DFT results

LDA run on triclinic Ca2HfZrGe2O10 (space group P-1, no. 2) (remark: doubtful: it includes the strain energy of another functional's geometry) finished: excess enthalpy over a mechanical mixture of C2/c CaHfGeO5 and C2/c CaZrGeO5 = -4.428 meV/atom